DFT results

SevenNet-0 (machine-learned potential) run on GaIn4As5 (space group Imm2, orthorhombic) finished: Debye temperature derived from elastic moduli = 204.3 K
PET-OMAD-S (machine-learned potential) run on AlRu2Ge (space group P4/mmm, tetragonal) finished: Debye temperature derived from elastic moduli = 454.2 K
PET-OMat-S (machine-learned potential) run on Cs4IBr3 (space group Pm-3m) finished: Debye temperature derived from elastic moduli = 102.6 K
PET-MAD-S 1.6 (machine-learned potential) run on Ta4As3P (space group C2, monoclinic) finished: Debye temperature derived from elastic moduli = 366.7 K
PET-OMat-S (machine-learned potential) run on In2AlSrLiP4 (space group P-42m, tetragonal) finished: Debye temperature derived from elastic moduli = 236.4 K
MACE-MPA-0 (machine-learned potential) run on MgZnSnO4 (space group Pmc21) finished: Debye temperature derived from elastic moduli = 432.3 K
DFT (PBEsol) run on LiAg2Br3 (space group Cmmm) finished: Debye temperature derived from elastic moduli = 173.8 K
PET-OMAD-S (machine-learned potential) run on Al2PAs (space group Pmn21, orthorhombic) finished: Debye temperature derived from elastic moduli = 423.5 K
PET-OMat-S+D3(BJ) (machine-learned potential) run on AlInAsSb (space group Pm, monoclinic) finished: Debye temperature derived from elastic moduli = 248.3 K
PET-OMat-S (machine-learned potential) run on Al2GaTe2S2 (space group Pm) finished: Debye temperature derived from elastic moduli = 208.8 K
SevenNet-0 (machine-learned potential) run on Zn5CdS2O4 (space group P3m1, trigonal) finished: Debye temperature derived from elastic moduli = 312.6 K
DFT (PBEsol) run on Ga3In2As5 (space group Cm, monoclinic) finished: Debye temperature derived from elastic moduli = 286.7 K